Simulation summary

IrRu3Si4 (Pm) by r2SCAN -> DOS within ~0.2 eV of EF 0.462 states/eV per atom
hexagonal VNb₂CN₂ (P-6m2), in the TaNb₂CN₂ lattice by PBE -> DOS within ~0.2 eV of EF 0.483 states/eV per atom
tetragonal NiAl₇ (I4/mmm), +3.6% equibiaxial strain in (001) by PBEsol -> DOS within ~0.2 eV of EF 0.342 states/eV per atom, half-trace of the in-plane stress tensor (compression negative) 6.661 GPa
TaNbCN (R3m) by LDA -> DOS within ~0.2 eV of EF 0.300 states/eV per atom, average band velocity magnitude at EF 7.806 10⁵ m/s
monoclinic HfSnP₂I₂ (Pm) by PBE -> DOS within ~0.2 eV of EF 0.319 states/eV per atom
rhombohedral WTi₃C₄ (R-3m), -1% equibiaxial strain in (0001) by PBEsol -> DOS within ~0.2 eV of EF 0.265 states/eV per atom, E_strained − E_unstrained 3.904 meV per atom, half-trace of the in-plane stress tensor (compression negative) -6.357 GPa
tetragonal ThAu₂Al₂ (P4/nmm), +1.5% equibiaxial strain in (110) by PBEsol -> DOS within ~0.2 eV of EF 0.414 states/eV per atom, E_strained − E_unstrained 5.415 meV per atom, half-trace of the in-plane stress tensor (compression negative) 2.811 GPa
rhombohedral ordered Ta₀.₅Nb₀.₅Si (R-3m), in the TaMoSi₂ lattice by r2SCAN -> DOS within ~0.2 eV of EF 0.557 states/eV per atom, average band velocity magnitude at EF 5.451 10⁵ m/s
tetragonal RuNiAl₂ (P4/mmm), -0.5% [100] uniaxial strain by r2SCAN -> DOS within ~0.2 eV of EF 0.331 states/eV per atom, average band velocity magnitude at EF 5.557 10⁵ m/s
cubic K (Im-3m) by PBEsol -> DOS within ~0.2 eV of EF 0.728 states/eV per atom, average band velocity magnitude at EF 8.465 10⁵ m/s, isotropic shear modulus μ (Hill approximation) 1.36 GPa, VRH Young's modulus 3.65 GPa, C11 4.30 GPa, C12 3.51 GPa; vs experimental value: shear modulus = 1.3 GPa (bcc), Young's modulus = 3.6 GPa (bcc), C11 = 3.7 GPa (bcc, single crystal, 298 K), C12 = 3.153 GPa (single crystal)
tetragonal ordered Ta₀.₅Nb₀.₅Ru₃ (P4/mmm), -1.5% [100] uniaxial strain by LDA -> DOS within ~0.2 eV of EF 1.164 states/eV per atom
Li2Ag4ZnPb (R-3m), -2.4% biaxial strain in the (0001) plane by PBE -> DOS within ~0.2 eV of EF 0.284 states/eV per atom, E_strained − E_unstrained 8.104 meV per atom, half-trace of the in-plane stress tensor (compression negative) -2.818 GPa
orthorhombic AlW (Cmmm), in the TiW lattice by PW91 -> DOS within ~0.2 eV of EF 0.513 states/eV per atom, average band velocity magnitude at EF 6.342 10⁵ m/s
trigonal In₂GaP₂Sb (P3m1) by LDA -> DOS within ~0.2 eV of EF 0.085 states/eV per atom
monoclinic RuNi₃Ge₄ (Pm), +3.6% [001] uniaxial strain by PBE -> DOS within ~0.2 eV of EF 0.291 states/eV per atom
B2 NiGa (Pm-3m), -1% biaxial strain in the (110) plane by LDA -> DOS within ~0.2 eV of EF 0.401 states/eV per atom, average band velocity magnitude at EF 7.667 10⁵ m/s, E_strained − E_unstrained 2.332 meV per atom, half-trace of the in-plane stress tensor (compression negative) -3.231 GPa
tetragonal ZrZn₂Al (P4/mmm), in the ZrZn₂Ga lattice by rSCAN -> DOS within ~0.2 eV of EF 0.293 states/eV per atom, average band velocity magnitude at EF 6.645 10⁵ m/s
monoclinic ordered NiSi₀.₂₅Ge₀.₇₅ (Pm), -2.4% equibiaxial strain in (100), other strain components zero by r2SCAN -> DOS within ~0.2 eV of EF 0.259 states/eV per atom
trigonal CSi₃ (P3m1), -1.2% [0001] uniaxial strain by PBE -> DOS within ~0.2 eV of EF 0.200 states/eV per atom, average band velocity magnitude at EF 4.597 10⁵ m/s, longitudinal stress in uniaxial tension (+) or compression (−) -3.270 GPa
CoPdO2 (R-3m), on the lattice of CoNiO2 by PBEsol -> DOS within ~0.2 eV of EF 0.890 states/eV per atom, average band velocity magnitude at EF 1.549 10⁵ m/s, spin polarization around the Fermi energy -49.71 %, maximum site-projected spin moment 0.472 Bohr magnetons
tetragonal CoRuSi₂ (P4mm), under 6 GPa by PBE -> DOS within ~0.2 eV of EF 0.597 states/eV per atom, average band velocity magnitude at EF 2.791 10⁵ m/s
monoclinic ordered Zr₀.₂₅Ti₀.₇₅Si₀.₇₅Ge₀.₂₅ (Pm) by WC -> DOS within ~0.2 eV of EF 0.308 states/eV per atom
rhombohedral VNiSi₄ (R-3m) by PBEsol -> DOS within ~0.2 eV of EF 0.557 states/eV per atom
Heusler Ni₂MnSn (Fm-3m), -1.6% equibiaxial strain in (111) by PBEsol -> DOS within ~0.2 eV of EF 0.654 states/eV per atom, average band velocity magnitude at EF 4.325 10⁵ m/s, spin polarization around the Fermi energy -28.77 %, maximum site-projected spin moment 3.314 Bohr magnetons, E_strained − E_unstrained 7.090 meV per atom, half-trace of the in-plane stress tensor (compression negative) -5.284 GPa